Calculated properties

| Formula | System | Theory | Remark | Result |
|---|---|---|---|---|
| atomic Br adsorbed on Ru(0001), with a quarter layer of O in hcp hollows (2×2) | coverage 0.99 per nm² | r2SCAN+rVV10 | - | shortest bond from adsorbate Br to surface Ru 2.60 Å |
| gas-phase dissociation SnCl2(NEtMe) → SnCl2 + NEtMe | - | ωB97M-V//ωB97X-D3(BJ) | not checked against measurements | bond dissociation energy at 0 K 1.03 eV |